Computed values

Task: estimate the DFT-r2SCAN result for Fe2Co5Ni2Pd3 (C2/m).
Answer: net magnetic moment 1.50 μB per atom

Task: estimate the DFT-PBEsol result for a thin film exposing the (100) face of FeIr2Pt (~8 Å thick).
Answer: net magnetic moment 0.86 μB per atom

Task: estimate the DFT (LDA) result for U2Ni2In (P4/mbm).
Answer: net magnetic moment 0.40 μB per atom

Task: estimate the DFT-PBEsol result for the (100) surface of UCuSb2 (P4/nmm) (6.4 Å film).
Answer: net magnetic moment 0.58 μB per atom